First-principles data

We ran r2SCAN on Ca4YAg5 [No. 123] and found that its bulk modulus is 44 GPa.
We ran r2SCAN+rVV10 on Sr3Al2Bi4 [No. 15] and found that its bulk modulus is 35 GPa.
When Sr4GaTaO8 [No. 65] is calculated with r2SCAN, the bulk modulus is 133 GPa.
We ran r2SCAN on Ho3TaO7 [C2221] and found that its bulk modulus is 157 GPa.
When TbRhSn [No. 189] is calculated with r2SCAN, the bulk modulus is 117 GPa.
When Mo4Ir5Zn [No. 123] is calculated with r2SCAN, the bulk modulus is 302 GPa.
We ran r2SCAN on LaAgAl [No. 12] and found that its bulk modulus is 62 GPa.
When Mn(SO2)2(AsF6)2 [No. 43] is calculated with r2SCAN+U, the bulk modulus is 12 GPa.
When Sr2Rh3Sb4 [Fmmm] is calculated with r2SCAN, the bulk modulus is 48 GPa.
We ran r2SCAN on NdPdZn [No. 189] and found that its bulk modulus is 87 GPa.
We ran r2SCAN on LaGaN [No. 166] and found that its bulk modulus is 96 GPa.
When MgZr3N [No. 221] is calculated with r2SCAN, the bulk modulus is 133 GPa.
We ran r2SCAN+U on tetragonal V2O(PO4) and found that its bulk modulus is 175 GPa.
We ran r2SCAN+rVV10 on C12H24CaCl2N6O7 [No. 5] and found that its bulk modulus is 18 GPa.
We ran r2SCAN+rVV10 on HfP2S6 [No. 146] and found that its bulk modulus is 22 GPa.
When TiFe2Pt9 [No. 123] is calculated with r2SCAN, the bulk modulus is 252 GPa.
When Pt2ZrGe [No. 63] is calculated with r2SCAN, the bulk modulus is 195 GPa.
When Ba2CoRuO6 [No. 12] is calculated with r2SCAN+U, the bulk modulus is 123 GPa.
When InSnF3 [No. 63] is calculated with r2SCAN+rVV10, the bulk modulus is 20 GPa.
We ran r2SCAN on Cu2Zn [No. 65] and found that its bulk modulus is 143 GPa.
We ran r2SCAN on Sr2HgO2Br2 [No. 12] and found that its bulk modulus is 44 GPa.
We ran r2SCAN on CaAg6Ga2 [No. 123] and found that its bulk modulus is 81 GPa.
When RbBaTaS4 [No. 62] is calculated with r2SCAN+rVV10, the bulk modulus is 30 GPa.
We ran r2SCAN on Sr2PdAgN [No. 123] and found that its bulk modulus is 62 GPa.
When MoAs2S [C2/m] is calculated with r2SCAN, the bulk modulus is 69 GPa.
When Zr4MnPd3 [No. 123] is calculated with r2SCAN, the bulk modulus is 124 GPa.
We ran r2SCAN on Zr2FeCo2 [No. 71] and found that its bulk modulus is 144 GPa.
When URu3B2 [No. 191] is calculated with r2SCAN, the bulk modulus is 252 GPa.
We ran r2SCAN on SrIr2Ga5 [No. 71] and found that its bulk modulus is 72 GPa.
We ran r2SCAN on Pd7Pt [No. 225] and found that its bulk modulus is 191 GPa.
We ran r2SCAN on La4NS3 [Cmmm] and found that its bulk modulus is 90 GPa.
When AgCrO3F [C2/m] is calculated with r2SCAN, the bulk modulus is 13 GPa.